First-principles data

Task: estimate the r2SCAN meta-GGA result for CaLa3Ni [C2/m].
Answer: (ρλ)_max (worst transport axis) 58.6 ×10⁻¹⁶ Ω m² and degree of spin polarization of the current 9 %

Q: What does r²SCAN+U+rVV10 give for Rb2Cu2NiCl6 [P-1]?
A: The Rb 4p orbital occupancy per atom is 6.0, the VBM-referenced center of mass of the occupied Rb 4p partial DOS is -10.70 eV, the Cu 3d orbital occupancy per atom is 9.8, the VBM-referenced center of mass of the occupied Cu 3d partial DOS is -1.01 eV, the Ni 3d orbital occupancy per atom is 8.3 and the VBM-referenced center of mass of the occupied Ni 3d partial DOS is -4.57 eV.

Task: estimate the r2SCAN meta-GGA result for HoPt [Pnma].
Answer: Im ε_inter at ħω = 3 eV 15 and Im ε_inter at ħω = 5 eV 8.4

Task: estimate the r²SCAN shifted to the HSE06 gap result for CoSbP [Pbca].
Answer: n(0) 4.80, high-frequency dielectric constant 23.0, refractive index at 589 nm 5.58, long-wavelength birefringence 0.151, birefringence at 589 nm 0.822 and direct absorption onset at α = 1 μm⁻¹ 1.22 eV

Q: What does r²SCAN+rVV10 give for K3Mn2PaSe6 [C2/m]?
A: The average volume per atom is 26.5 A^3/atom.

Q: What does r2SCAN meta-GGA give for SrPt2AlSi [P4/nmm]?
A: The Im ε_inter at ħω = 0.5 eV is 82, the Im ε_inter at ħω = 0.75 eV is 64, the Im ε_inter at ħω = 1 eV is 36, the Im ε_inter at ħω = 1.25 eV is 19, the Im ε_inter at ħω = 1.5 eV is 13 and the Im ε_inter at ħω = 2 eV is 7.9.

Q: What does r²SCAN+rVV10 give for potassium arsenide [P6_3/mmc]?
A: The average electron effective mass is 0.17 m₀.

Q: What does r2SCAN meta-GGA give for Y3Cu4Ga2 [C2/m]?
A: The average volume per atom is 18.7 A^3/atom.